Computed values

- CaBi2O4 [R3m]: DFT (PBE) mean atomic volume 17.8 Å^3/atom
- B20 CoSi [P213]: DFT (r2SCAN) mean atomic volume 10.5 Å^3/atom
- MnCoPdNi intermetallic [Pmmm]: DFT (PBE) mean atomic volume 12.7 Å^3/atom
- Zn3O2Se [P-6m2], at 5 GPa: DFT (PBEsol) mean atomic volume 14.2 Å^3/atom